According to AM05, tetragonal ordered Al0.5In0.5Se in P4/mmm has a volume per atom of 22.4 Å³/atom.